rev-vdW-DF2 predicts that N2(ads) on C6H6-precovered Mo(110) with a C6H6 areal density of 1.7 × 10^14 cm⁻² (A = 1.75 nm²) (remark: this method missed its lab check on clean surfaces; the clean surface's cell may differ in width) has a change in adsorption energy from the clean surface (positive if weaker) of -0.04 eV.